HfZrCu2Ge4 in P4mm
functional: r2SCAN meta-GGA
electrons per atom (filled shells, Hf 5d): 3.2
band centre from the Fermi level (filled shells, Hf 5d): -2.58 eV
electrons per atom (filled shells, Zr 4d): 3.2
band centre from the Fermi level (filled shells, Zr 4d): -2.25 eV
electrons per atom (filled shells, Cu 3d): 9.7
band centre from the Fermi level (filled shells, Cu 3d): -3.37 eV

ScV3B8 in P6/mmm
functional: r2SCAN meta-GGA
electrons per atom (filled shells, Sc 3d): 2.0
band centre from the Fermi level (filled shells, Sc 3d): -2.97 eV
electrons per atom (filled shells, V 3d): 3.9
band centre from the Fermi level (filled shells, V 3d): -3.31 eV
electrons per atom (filled shells, B 2p): 2.6
band centre from the Fermi level (filled shells, B 2p): -5.67 eV

FeCo2Ni3 in P2_1/m
functional: r2SCAN meta-GGA
electrons per atom (filled shells, Fe 3d): 6.7
band centre from the Fermi level (filled shells, Fe 3d): -3.13 eV
electrons per atom (filled shells, Co 3d): 7.7
band centre from the Fermi level (filled shells, Co 3d): -2.83 eV
electrons per atom (filled shells, Ni 3d): 8.8
band centre from the Fermi level (filled shells, Ni 3d): -2.38 eV

Li2PuTiF8 in I-4
functional: r2SCAN+U
electrons per atom (filled shells, F 2p): 5.6
band centre from the valence band top (filled shells, F 2p): -5.77 eV

TiGa6 in P63/mmc
functional: r2SCAN meta-GGA
electrons per atom (filled shells, Ti 3d): 3.1
band centre from the Fermi level (filled shells, Ti 3d): -2.27 eV
electrons per atom (filled shells, Ga 4s): 1.0
band centre from the Fermi level (filled shells, Ga 4s): -6.63 eV
electrons per atom (filled shells, Ga 4p): 2.0
band centre from the Fermi level (filled shells, Ga 4p): -4.28 eV

TlFeF6 in P-31c
functional: r2SCAN+U
electrons per atom (filled shells, Tl 6s): 0.6
band centre from the valence band top (filled shells, Tl 6s): -5.27 eV
electrons per atom (filled shells, Tl 6p): 0.5
band centre from the valence band top (filled shells, Tl 6p): -3.06 eV
electrons per atom (filled shells, Fe 3d): 5.5
band centre from the valence band top (filled shells, Fe 3d): -5.11 eV

Pt12ZnSn3 in P4/mmm
functional: r2SCAN meta-GGA
electrons per atom (filled shells, Pt 5d): 9.0
band centre from the Fermi level (filled shells, Pt 5d): -3.33 eV
electrons per atom (filled shells, Zn 3d): 10
band centre from the Fermi level (filled shells, Zn 3d): -6.94 eV
electrons per atom (filled shells, Sn 5s): 1.5
band centre from the Fermi level (filled shells, Sn 5s): -7.97 eV

SrLa2Pd2 in P4/mbm
functional: r2SCAN meta-GGA
electrons per atom (filled shells, La 5d): 2.2
band centre from the Fermi level (filled shells, La 5d): -1.84 eV
electrons per atom (filled shells, La 4f): 0.1
band centre from the Fermi level (filled shells, La 4f): -1.96 eV
electrons per atom (filled shells, Pd 4d): 9.3
band centre from the Fermi level (filled shells, Pd 4d): -3.24 eV